Simulation summary

Formula; Space group; System; Functional; Result
Ni5PtFeMn; No. 38; -; DFT (PBEsol); V/N 11.4 Å3/atom
ordered Hf0.5Ti0.5Ge; No. 65; -; vdW-DF-C09; ΔH_f -0.52 eV atom⁻¹
ordered AlP0.5Sb0.5; No. 156; -; WC; V/N 24.9 Å3/atom
Mg3FeS8; No. 148; ε_biax = -4.5% in the (11-20) plane; PET-OMat-S (machine-learned potential); "E(ε) − E(0) 36.09 meV/atom; average in-plane stress (tensile positive) -7.819 GPa"